Computed values

| compound | space group | case | method | remark | surface energy per unit area [J/m^2] |
|---|---|---|---|---|---|
| TiMnRhGe(1 1 0) surface | F-43m | 10.5 Å thin film | PET-OMat-S (machine-learned potential) | - | 1.80 |
| La3IrSn3Ge2 | P-62m | (10-10) surface, 13.2 Å film | PET-OMat-S (machine-learned potential) | doubtful: the cells may differ in a second way, such as a distortion that only some of them made, so their differences needn't come from the stated change | 0.49 |
| Ca₂Pb(1 0 0) surface | Pnma | 14.7 Å thin film | HSE | doubtful: it includes the strain energy of another functional's geometry | 0.59 |
| TiV(0 0 1) surface | P4/nmm | 19.3 Å thin film | HSE | doubtful: it includes the strain energy of another functional's geometry | 1.53 |
| RhIn₂(10-10) surface | P-62m | 12.8 Å thin film | PET-OMAD-S (machine-learned potential) | - | 1.04 |
| Mg₄IrCu(1 1 0) surface | P4/mmm | 9.1 Å thin film | r2SCAN+SOC | doubtful: it includes the strain energy of another functional's geometry | 1.31 |
| HfZr5C4 | C2/m | (100) surface, 20.8 Å film | vdW-DF3-opt2 | doubtful: it includes the strain energy of another functional's geometry | 1.68 |
| BaGaAl | P4/nmm | (100) surface, 4.4 Å film | PBEsol+D3(BJ) | doubtful: it includes the strain energy of another functional's geometry | 0.99 |